Simulation summary

Crystal & System & Theory & Remark & Adsorption energy (negative if bound) [eV] \\
\hline
SiH4 adsorbed on α-quartz SiO2(10-10) with 7.6 vicinal silanols per nm² & coverage 0.76 per nm², intact & ωB97M-V//r2SCAN+rVV10 & the same calculation in r2SCAN+rVV10 missed its lab check & -0.24 \\